Computed values

* HCHO on Ni/Si-terminated NiSi(111): optB88-vdW//rev-vdW-DF2 (remark: the same calculation in rev-vdW-DF2 missed its lab check on binding energies) harmonic free energy of adsorption at 10 Pa (200 °C) -0.93 eV, harmonic free energy of adsorption at 10 Pa (300 °C) -0.66 eV, harmonic free energy of adsorption at 10 Pa (400 °C) -0.41 eV